crystal & space group & method & remark & formation enthalpy [eV per atom] \\
\hline
CMgScY2 & P4/mmm, #123 & PET-MAD-S 1.6 (machine-learned potential) & - & -0.4 \\
AsGa3InSb3 & Pmm2, #25 & r2SCAN & - & -0.2 \\
Ba2Pd & I4/mmm, #139 & r2SCAN & - & -0.4 \\
C2Ta3 & R-3c, #167 & SCAN+rVV10 & - & -0.6 \\
Cd3Mg3S4Te2 & P3m1, #156 & PBEsol+D3(BJ) & doubtful: it includes the strain energy of another functional's geometry & -0.8 \\
BIr4Mg2Sc2 & I4/mmm, #139 & r2SCAN+SOC & - & -0.7 \\
AlC2InTi4 & P-6m2, #187 & LDA & doubtful: it includes the strain energy of another functional's geometry & -0.8 \\
PbSe2Te2Zn3 & R3m, #160 & PBEsol & - & -0.4 \\
RhClIBr & C2 & SCAN+rVV10 & - & -0.8 \\
Ge2LaRhZn & I-4m2, #119 & AM05 & - & -0.7 \\
AgAuInSn & P4_2/mmc, #131 & SevenNet-0 (machine-learned potential) & doubtful: it relaxed to a cell whose proportions differ from the given one's by over 8% & 0.0 \\
Ba2PbSiSe6 & C2 & PET-MAD-S 1.6 (machine-learned potential) & - & -1.2 \\